DFT results

Crystal  Case  Functional  Remark  Shortest bond from adsorbate P to surface Nb [Å]
PH3 adsorbed on bare Nb(110)  coverage 0.81 per nm², intact  rev-vdW-DF2  partly dissociated, with a bond stretched by over 18%; at best metastable, as a reacted form is lower in r2SCAN+rVV10  2.50